{"compound": "the reaction AlH3(N(CH3)3)* → AlH3* + N(CH3)3* on Cu(111)", "method": "r²SCAN+rVV10//rev-vdW-DF2", "remark": "this method puts whole depositions too far uphill", "reaction energy (each species adsorbed separately) [eV]": 0.26}